{"formula": "KTaN2", "sg": "I-42d", "case": "V_K (q = 0) center, periodic cell with 32 atoms", "xc": "PBEsol", "remark": "doubtful: the moment doesn't fit the electron count, so bands are partly filled on this k-mesh", "total spin magnetic moment of the cell [μB]": 0.597, "largest on-site spin moment [μB]": 0.037}
{"formula": "Ba2SrCl6", "sg": "P-62m", "case": "S_Cl center (12-fold site), dopant: S, 5.56%", "xc": "r²SCAN", "total spin magnetic moment of the cell [μB]": 1, "largest on-site spin moment [μB]": 0.772}
{"formula": "CuAlSTe", "sg": "Cc", "case": "As_Te center, site fraction 1/10", "xc": "r²SCAN", "remark": "doubtful: the moment doesn't fit the electron count, so bands are partly filled on this k-mesh", "total spin magnetic moment of the cell [μB]": 0.889, "largest on-site spin moment [μB]": 0.137}
{"formula": "Ba2Pd4SbS7", "sg": "P1", "case": "long dopant–dopant distance", "xc": "optB86b-vdW", "remark": "doubtful", "total spin magnetic moment of the cell [μB]": 0.332, "largest on-site spin moment [μB]": 0.076}
{"formula": "delafossite copper indium oxide", "case": "Ni_In center, site fraction 1/7", "xc": "SOGGA11", "total spin magnetic moment of the cell [μB]": 1, "largest on-site spin moment [μB]": 1.183}
{"formula": "HfS3 (hafnium trisulphide)", "sg": "P2_1/m", "case": "Lu_Hf center, site fraction 1/8", "xc": "DD-RSH-CAM", "remark": "doubtful", "total spin magnetic moment of the cell [μB]": 0.500, "largest on-site spin moment [μB]": 0.031}
{"formula": "ZnSiO3", "sg": "Ibam", "case": "Ni substituting for Si, 1 in 8", "xc": "AM05", "total spin magnetic moment of the cell [μB]": 4, "largest on-site spin moment [μB]": 1.995}
{"formula": "CuTa2O6 (copper(II) tantalate)", "sg": "Imm2", "case": "Ag_Cu center, site fraction 1/4", "xc": "r2SCAN+rVV10", "total spin magnetic moment of the cell [μB]": 2, "largest on-site spin moment [μB]": 0.642}